Computed values

Within DFT-r2SCAN, CrW3Ta4 in No. 123 is found to have a net spin moment of 0.09 μB/atom.
W2VSe2S4 in No. 156 was studied in r2SCAN+rVV10, where its net spin moment equals 0.11 μB/atom.
Within DFT-r2SCAN, Zn6Zr2Ca in No. 191 is found to have a net spin moment of 0.00 μB/atom.
UMnCl6 in No. 163 was studied in r2SCAN+U+rVV10, where its net spin moment equals 0.88 μB/atom.